{"compound": "α-Bi2O3", "space_group": "P21/c", "system": "-0.8% biaxial strain in the (001) plane", "method": "optB88-vdW", "calculated smallest direct gap [eV]": 2.519, "experiment": "unstrained Bi2O3 (β, tetragonal, P-421c): band gap = 2.58 eV"}
{"compound": "Na2MgZnAs2", "space_group": "P-4m2", "method": "DD-PBE0", "calculated smallest direct gap [eV]": 1.034}
{"compound": "Mg4SSe3", "space_group": "Pm-3m", "system": "-1.5% uniaxial strain along [001]", "method": "DFT (LDA)", "calculated smallest direct gap [eV]": 1.812}
{"compound": "PdSrF₆", "space_group": "Fm-3m", "method": "GW (G₀W₀@r2SCAN)", "calculated smallest direct gap [eV]": 6.615}
{"compound": "PbSrSe₂", "space_group": "R-3m", "method": "DFT-r2SCAN", "calculated smallest direct gap [eV]": 1.896}
{"compound": "ZnMg3S3Se", "space_group": "R3m", "system": "on the lattice of CdMg3S3Se", "method": "DFT-HSE06", "calculated smallest direct gap [eV]": 3.073}
{"compound": "WY₆O₁₂", "space_group": "R-3", "system": "(11-20) plane strained biaxially by +3%", "method": "HISS+SOC", "calculated smallest direct gap [eV]": 5.285}
{"compound": "chalcopyrite CuGaS2", "space_group": "I-42d", "system": "-3% uniaxial strain along [110]", "method": "DFT-r2SCAN", "calculated smallest direct gap [eV]": 1.315, "experiment": "unstrained CuGaS2 (chalcopyrite, I-42d): band gap = 2.4 eV (300 K)"}
{"compound": "PNO", "space_group": "Cc", "method": "DFT-HSE06", "calculated smallest direct gap [eV]": 7.218}
{"compound": "cadmium germanium phosphide chalcopyrite", "method": "DD-RSH-CAM", "calculated smallest direct gap [eV]": 1.641, "experiment": "band gap = 1.8 eV (chalcopyrite, 298 K)"}
{"compound": "BAl4As4Sb", "space_group": "I-4m2", "system": "+1.5% shear strain between [100] and [001]", "method": "DFT-HSE06", "calculated smallest direct gap [eV]": 1.059, "energy relative to the unstrained cell [meV/atom]": 0.853, "shear stress [GPa]": 0.824}
{"compound": "GaFe₃N", "space_group": "Pm-3m", "method": "DFT-HSE06", "remark": "doubtful", "calculated smallest direct gap [eV]": 0.781}